Crystal	Case	Method	Remark	Vertical ionization energy [eV]	Adiabatic ionization energy [eV]	Vertical electron affinity [eV]	Adiabatic electron affinity [eV]	Anion vertical detachment energy [eV]
gaseous PO(OMe)2	name: dimethoxooxophosphorus	B2GP-PLYP-D3(BJ)//ωB97X-D3(BJ)	not checked against measurements	8.74	7.25	1.11	2.17	3.21